1. dissociative electron ionisation of isolated Ge(NH2)4 (products: Ge(NH2)3, NH2⁺, 2 e⁻): CCSD(T)//ωB97X-D3(BJ) (remark: not checked against measurements) thermodynamic threshold energy at 0 K 14.99 eV
2. amorphous Ga-Zn oxide (Ga:Zn = 5:1), Ga atom (neighbours O at 1.82, 1.84, 1.89 and 1.90 Å; nearest metal Ga at 2.80 Å; 6.34 Å from the defect) at an O vacancy holding one H (charge 0; as H on metal; the missing O was bonded to 2 Ga and 2 Zn; nearest metals Zn at 1.8 Å, Ga at 1.9 Å, Zn at 2.2 Å, Ga at 2.3 Å and Ga at 3.2 Å): HSE06 on r2SCAN geometries (remark: a learned potential made the glass; this form is never the stable one in HSE06) integrated s spin density within the atom's PAW sphere 0.002 electrons, p spin population ρp inside the atom's PAW sphere 0.002 electrons, d contribution to the atomic spin moment inside the PAW sphere 0.001 electrons
3. InP (space group F-43m) doped with 7.3×10²⁰ cm⁻³ Ge occupying 3.7% of the P sublattice, periodically arranged neutral impurities, cell dimensions from r2SCAN+rVV10 for the undoped crystal, no spin-orbit interaction: r2SCAN (remark: the same calculation in HSE06 missed its lab check) Burstein–Moss shift of the undoped host at the same hole concentration in the rigid-band approximation 0.359 eV, optical hole mass with EF shifted rigidly in the undoped host bands to give the same hole count 0.517 m₀, bare plasma frequency ωp of the pristine host under rigid-band p-type doping to the same carrier density 1.39 eV
4. solid MgCl2 (R-3m), etch reaction MgCl2(s) + CF3COOH(g) → MgCl(CF3COO)(g) + HCl(g): RPBE//r2SCAN+rVV10 (remark: only r2SCAN+rVV10 has a lab check's verdict) net reaction energy per atom removed 1.38 eV